Computed values

PW6B95-D3(BJ)//ωB97X-D3(BJ) gives the reactant complex of the gas-phase abstraction Rh(acac)(cod) + CH3 → Rh(cyclo[CH2CH2CHCHCH2CHCHCH])(acac) + CH4 (doublet; acac: acetylacetonate, cod: 1,5-cyclooctadiene) (remark: not checked against measurements) a ΔH(298 K) relative to separated reactants of -37.7 kJ mol⁻¹.
ωB97M-V//ωB97X-D3(BJ) gives the reactant complex of the gas-phase oxidative addition Rh(Me-amd)(CO) + H2S → RhH(Me-amd)(SH)(CO) (singlet; Me-amd: N,N'-dimethylacetamidinate) (remark: not checked against measurements) a ΔH(298 K) relative to separated reactants of -118.3 kJ mol⁻¹.
r2SCAN-D4//ωB97X-D3(BJ) predicts that the reactant complex of the gas-phase oxidative addition CuCp + HI → CuHCpI (singlet) (remark: not checked against measurements) has a ΔH(298 K) relative to separated reactants of -112.2 kJ mol⁻¹.
r2SCAN-D4//ωB97X-D3(BJ) predicts that the reactant complex of the gas-phase protolysis Rh(C2H4)2Cp + HBr → Rh(C2H4)2Br + CpH (singlet) (remark: not checked against measurements) has a ΔH(298 K) relative to separated reactants of -32.9 kJ mol⁻¹.
r2SCAN-D4//ωB97X-D3(BJ) predicts that an intermediate of the gas-phase ligand exchange Nb(N(CH3)2)5 + BH3 → NbH(N(CH3)2)4 + BH2N(CH3)2 (singlet, with both the old and the new bonds) (remark: not checked against measurements) has a ΔH(298 K) relative to separated reactants of -173.8 kJ mol⁻¹.
PW6B95-D3(BJ)//ωB97X-D3(BJ) predicts that an intermediate in the insertion reaction MoOCl3 + SiF2 → MoO(SiClF2)Cl2 in the gas phase (doublet, with both the old and the new bonds) (remark: not checked against measurements) has a ΔH(298 K) relative to separated reactants of -110.6 kJ mol⁻¹.
PW6B95-D3(BJ)//ωB97X-D3(BJ) gives the product complex of the gas-phase protolysis RuOF4 + (CH3)2NNH2 → RuO(CH3N(CH3)NH)F3 + HF (singlet) (remark: not checked against measurements) a ΔH(298 K) relative to separated reactants of -149.8 kJ mol⁻¹.
PBE0-D3(BJ)//ωB97X-D3(BJ) predicts that the reactant complex of the gas-phase insertion WH2Cp2 + GeH2 → WH(GeH3)Cp2 (singlet) (remark: not checked against measurements) has a ΔH(298 K) relative to separated reactants of -103.6 kJ mol⁻¹.
ωB97M-V//ωB97X-D3(BJ) predicts that the reactant complex (RC) for the ligand-exchange reaction ZrH3Cl + BH3 → ZrH4 + BH2Cl in the gas phase (singlet) (remark: not checked against measurements) has a ΔH(298 K) relative to separated reactants of -239.6 kJ mol⁻¹.
ωB97M-V//ωB97X-D3(BJ) predicts that an intermediate of the gas-phase ligand exchange Cu(dmap)2 + SiH3N(CH3)2 → Cu(N(CH3)2)(dmap) + SiH3OCH(CH2N(CH3)2)(CH3) (doublet, with both the old and the new bonds; dmap: 1-dimethylamino-2-propoxide) (remark: not checked against measurements) has a ΔH(298 K) relative to separated reactants of -42.3 kJ mol⁻¹.
r2SCAN-D4//ωB97X-D3(BJ) (ωB97X-V for some structures) gives an intermediate of the gas-phase insertion Ru(CH3)Cp(CO)2 + SiF2 → Ru(SiF2CH3)Cp(CO)2 (singlet, with both the old and the new bonds) (remark: not checked against measurements) a ΔH(298 K) relative to separated reactants of 1.8 kJ mol⁻¹.
ωB97M-V//ωB97X-D3(BJ) gives the reactant complex (RC) of the oxidative addition Pt(CH3)2(CO)(g) + HI(g) → PtH(CH3)2I(CO)(g) (singlet) (remark: not checked against measurements) a ΔH(298 K) relative to separated reactants of -57.8 kJ mol⁻¹.
PBE0-D3(BJ)//ωB97X-D3(BJ) predicts that the reactant complex of the gas-phase ligand exchange SnH3Cl + BH3 → SnH4 + BH2Cl (singlet) (remark: not checked against measurements) has a ΔH(298 K) relative to separated reactants of -77.2 kJ mol⁻¹.
r2SCAN-D4//ωB97X-D3(BJ) predicts that the Al(C2H5)2Cl···Zn(C2H5)Cl product complex formed by gas-phase ligand exchange between Al(C2H5)Cl2 and Zn(C2H5)2 (singlet) (remark: not checked against measurements) has a ΔH(298 K) relative to separated reactants of -116.2 kJ mol⁻¹.
PW6B95-D3(BJ)//ωB97X-D3(BJ) gives the product complex of the gas-phase protolysis Cu(hfac)(vtms) + HI → Cu(vtms)I + Hhfac (singlet; Hhfac: hexafluoroacetylacetone (enol), hfac: hexafluoroacetylacetonate, vtms: vinyltrimethylsilane, SiC5H12) (remark: not checked against measurements) a ΔH(298 K) relative to separated reactants of -41.9 kJ mol⁻¹.
r2SCAN-D4//ωB97X-D3(BJ) predicts that the reactant complex of the gas-phase reaction Mo(MeCp)(CO)(NO) + SiH(OSiH3)3 → MoH(Si(OSiH3)3)(MeCp)(CO)(NO) (singlet; second reactant: a molecular model of a hydride; surface modeled: silica) (remark: not checked against measurements) has a ΔH(298 K) relative to separated reactants of -164.6 kJ mol⁻¹.
PW6B95-D3(BJ)//ωB97X-D3(BJ) predicts that the reactant complex (RC) of the oxidative addition Ru(CO)4(g) + HBr(g) → RuHBr(CO)4(g) (singlet) (remark: not checked against measurements) has a ΔH(298 K) relative to separated reactants of -24.1 kJ mol⁻¹.
r2SCAN-D4//ωB97X-D3(BJ) predicts that the reactant complex of the gas-phase protolysis Sc(Me-amd)3 + CH3OH → Sc(Me-amd)2(CH3O) + HMe-amd (singlet; HMe-amd: N,N'-dimethylacetamidine, Me-amd: N,N'-dimethylacetamidinate) (remark: not checked against measurements) has a ΔH(298 K) relative to separated reactants of -54.8 kJ mol⁻¹.
PBE0-D3(BJ)//ωB97X-D3(BJ) predicts that an intermediate of the gas-phase reaction Ru(C2H5)Cp(CO)2 + Si(OH)(CH3)(OSiH3)2 → Ru(OSi(CH3)(OSiH3)2)Cp(CO)2 + C2H6 (singlet, in which the incoming O or N is bound to a CO's carbon, off the path; second reactant: a molecular model of a silanol beside a methyl; surface modeled: a low-k organosilicate) (remark: not checked against measurements) has a ΔH(298 K) relative to separated reactants of 42.2 kJ mol⁻¹.
r2SCAN-D4//ωB97X-D3(BJ) predicts that the product complex of the gas-phase protolysis Rh(Me-amd)(CO)2 + PH3 → Rh(PH2)(CO)2 + HMe-amd (singlet; HMe-amd: N,N'-dimethylacetamidine, Me-amd: N,N'-dimethylacetamidinate) (remark: not checked against measurements) has a ΔH(298 K) relative to separated reactants of -75.2 kJ mol⁻¹.
PW6B95-D3(BJ)//ωB97X-D3(BJ) predicts that the reactant complex of the gas-phase oxidative addition IrCp + CH3CH2I → Ir(C2H5)CpI (triplet) (remark: not checked against measurements; strong spin-orbit coupling is left out) has a ΔH(298 K) relative to separated reactants of -147.2 kJ mol⁻¹.
PW6B95-D3(BJ)//ωB97X-D3(BJ) gives the reactant complex of the gas-phase abstraction Rh(EtCp)(cod) + CH3 → Rh(cyclo[CH2CH2CHCHCH2CHCHCH])(EtCp) + CH4 (doublet; cod: 1,5-cyclooctadiene) (remark: not checked against measurements) a ΔH(298 K) relative to separated reactants of -2.2 kJ mol⁻¹.
r2SCAN-D4//ωB97X-D3(BJ) predicts that the reactant complex of the gas-phase ligand exchange Sc(Me-amd)Cp2 + AlCl3 → Sc(Me-amd)CpCl + AlCpCl2 (singlet; Me-amd: N,N'-dimethylacetamidinate) (remark: not checked against measurements) has a ΔH(298 K) relative to separated reactants of -172.9 kJ mol⁻¹.
PBE0-D3(BJ)//ωB97X-D3(BJ) predicts that the product complex of the gas-phase protolysis Nb((CH3)3CN)(N(CH3)2)3 + H2O2 → Nb((CH3)3CN)(N(CH3)2)2(OOH) + HN(CH3)2 (singlet) (remark: not checked against measurements) has a ΔH(298 K) relative to separated reactants of -124.7 kJ mol⁻¹.
ωB97M-V//ωB97X-D3(BJ) gives the reactant complex of the gas-phase protolysis RuOF4 + HN(CH3)2 → RuO(N(CH3)2)F3 + HF (singlet) (remark: not checked against measurements) a ΔH(298 K) relative to separated reactants of -122.9 kJ mol⁻¹.
r2SCAN-D4//ωB97X-D3(BJ) predicts that an intermediate in the gas-phase protonolysis reaction Mo(NH2)3Cl2 + NH3 → Mo(NH2)4Cl + HCl (doublet, whose only reacting bonds are the old H-N and the new Mo-N, off the path) (remark: not checked against measurements) has a ΔH(298 K) relative to separated reactants of 7.7 kJ mol⁻¹.
ωB97M-V//ωB97X-D3(BJ) gives the reactant complex of the gas-phase oxidative addition RhH(PF3)3 + N2H4 → RhH(NH2)2(PF3)3 (singlet) (remark: not checked against measurements) a ΔH(298 K) relative to separated reactants of -75.1 kJ mol⁻¹.
r2SCAN-D4//ωB97X-D3(BJ) gives an intermediate of the gas-phase ligand exchange MgCp2 + Al(CH3)3 → Mg(CH3)Cp + Al(CH3)2Cp (singlet, with both the old and the new bonds) (remark: not checked against measurements) a ΔH(298 K) relative to separated reactants of -40.6 kJ mol⁻¹.
ωB97M-V//ωB97X-D3(BJ) gives the reactant complex (RC) for the ligand-exchange reaction Hf(CH3)I3 + Al(CH3)3 → Hf(CH3)2I2 + Al(CH3)2I in the gas phase (singlet) (remark: not checked against measurements) a ΔH(298 K) relative to separated reactants of -74.0 kJ mol⁻¹.
r2SCAN-D4//ωB97X-D3(BJ) predicts that the reactant complex of the gas-phase ligand exchange W((CH3)3CN)2(N(CH3)2)2 + SiH2Cl2 → W((CH3)3CN)2(N(CH3)2)Cl + SiH2ClN(CH3)2 (singlet) (remark: not checked against measurements) has a ΔH(298 K) relative to separated reactants of -17.1 kJ mol⁻¹.
r2SCAN-D4//ωB97X-D3(BJ) predicts that the reactant complex of the gas-phase ligand exchange Rh(hfac)(CO)2 + AlH(CH3)2 → RhH(CO)2 + Al(hfac)(CH3)2 (singlet; hfac: hexafluoroacetylacetonate) (remark: not checked against measurements) has a ΔH(298 K) relative to separated reactants of -91.0 kJ mol⁻¹.
r2SCAN-D4//ωB97X-D3(BJ) predicts that the reactant complex of the gas-phase abstraction Si(CH3)3(N(CH3)2) + Br → Si(CH3)3(N(CH2)(CH3)) + HBr (doublet) (remark: not checked against measurements) has a ΔH(298 K) relative to separated reactants of -92.6 kJ mol⁻¹.